gaseous bis(acetylacetonato)platinum (Pt(acac)2), Pt atom (bonded to 4 O), gas phase, single molecule / r²SCAN+rVV10 / bonded Pt–O distance 1.98 Å
gas-phase formation of Rh(HCOO)(CO)$_2$ and CH$_3$CHCH$_2$ from Rh(CH$_2$CHCH$_2$)(CO)$_2$ and HCOOH by protonolysis / transition-state theory with Eckart tunneling on PW6B95-D3(BJ)//ωB97X-D3(BJ) (remark: the same calculation in ωB97M-V missed its lab check on rates; part of the path wasn't followed, so the barrier may be higher) / log10 of the high-pressure-limit rate constant (cm³ molecule⁻¹ s⁻¹) at 100 °C -24.5 / log10 of the high-pressure-limit rate constant (cm³ molecule⁻¹ s⁻¹) at 200 °C -22.6 / log10 of the high-pressure-limit rate constant (cm³ molecule⁻¹ s⁻¹) at 300 °C -21.2 / log10 of the high-pressure-limit rate constant (cm³ molecule⁻¹ s⁻¹) at 400 °C -20.3